compound & theory & valence-band edge of the film above that of the substrate [eV] & conduction-band edge of the film above that of the substrate [eV] \\
\hline
GaSb(110) [F-43m]/LiC(011) [Immm] junction & r²SCAN+rVV10 with HSE06 band edges & 3.12 & -0.909 \\
LaSF(001) [P4/nmm]/NaCl(100) [Fm-3m] junction, coincidence cell 2 & r²SCAN+rVV10 with HSE06 band edges & 0.900 & -3.43 \\
Fm-3m MgO(100) on P42/mnm GeO2(100) & r²SCAN+rVV10 with HSE06 band edges & 0.263 & 3.21 \\
LuNiSb(100) [F-43m]/Si(100) [Fd-3m] junction, coincidence cell 2 & r²SCAN+rVV10 with HSE06 band edges & 0.453 & -0.319 \\
Ar(111) [Fm-3m]/GaGeTe(0001) [R-3m] junction & r²SCAN+rVV10 with HSE06 band edges & -6.35 & 3.26 \\
MgCN2(01-12) [R-3m]/SiO2(10-10) [P3221] junction & r²SCAN+rVV10 with HSE06 band edges & 1.85 & -0.990 \\
In2Si2O7(010) [C2/m]/Ba3W2O9(11-23) [R-3c] junction & r²SCAN+rVV10 with HSE06 band edges & 0.190 & 0.0450 \\
Si3Ge(112) [P-4m2] [diamond structure (110)]/CeO2(110) [Fm-3m] junction & r²SCAN+rVV10 with HSE06 band edges & 2.41 & -0.243 \\